Simulation summary

orthorhombic Rh2Ir (Cmcm)
functional: r2SCAN, for the best-conducting or the mean polarisation
lowest plasmon energy (best-conducting or mean polarization): 9.29 eV

monoclinic Be5Al6O14 (P2_1)
functional: HSE06
calculated minimum direct band gap: 6.98 eV